Calculated properties

| formula | case | functional | remark | hole capture cross-section σ_p at room temperature via direct multiphonon emission, defect charge q = +1 before capture [cm²] |
|---|---|---|---|---|
| m-hafnium oxide | ruthenium substitutional on hafnium (Ru_Hf), total magnetic moment 2 μB for q = +2 and 3 μB for q = +1 | DD-r2SCAN + one-dimensional multiphonon theory with HSE06 coupling | a lower electronic state was found; the host also self-traps holes; from an extrapolated curve; such values missed their lab check badly, and real capture can be far faster | 3e-19 |